{"formula": "W6IrAl intermetallic", "sg": "#200", "case": "mercury at the aluminum position (Hg_Al), 1 in 4", "xc": "DFT-PBEsol", "substitution energy [eV]": 2.59}
{"formula": "Co4Zn", "sg": "I4/m", "xc": "MACE-MPA-0 (machine-learned potential)", "G_VRH [GPa]": 66.03, "E_Hill [GPa]": 175.4, "elastic stiffness constant C11 [GPa]": 245.6, "elastic stiffness constant C12 [GPa]": 124.3, "elastic stiffness constant C13 [GPa]": 144.7, "elastic stiffness constant C33 [GPa]": 217.7}
{"formula": "ScAgZn2 intermetallic", "sg": "#225", "case": "(110) surface plane, 9.0 Å film", "xc": "HSE12s", "E_vac − EF [eV]": 3.89}
{"formula": "Cs2ZnSnTe4", "sg": "I-42m", "xc": "r2SCAN+D3(BJ)+SOC", "mh* (harmonic average over directions) [m_e]": 0.469}
{"formula": "Ba9SrCa2 intermetallic", "sg": "#123", "case": "neutral strontium-on-barium antisite (Sr_Ba) (site 2 of 4), 24-atom cell, from the pure elements", "xc": "DFT-PBEsol", "ΔEf [eV]": 0.01}
{"formula": "Sr2MoW3S12", "sg": "C2", "xc": "mBEEF", "remark": "doubtful: it includes the strain energy of another functional's geometry", "mixing energy relative to SrW2S6 and SrMo2S6 in the C2/m structure [meV atom⁻¹]": -1.677}
{"formula": "Sr3InAlSi2", "sg": "Imm2", "xc": "DFT-PBEsol", "DOS within ~0.2 eV of EF [states/eV per atom]": 0.306, "G_VRH [GPa]": 30.82, "E_Hill [GPa]": 75.10, "Hill-averaged Poisson ratio": 0.218, "polycrystalline longitudinal elastic wave velocity vl [km s⁻¹]": 4.684, "transverse wave speed cT in a polycrystalline solid [km s⁻¹]": 2.811}
{"formula": "MgHf2Ir3 intermetallic", "sg": "#123", "case": "(110) surface plane, 4.4 Å film", "xc": "hybrid DFT (HSE06)", "E_vac − EF [eV]": 4.13}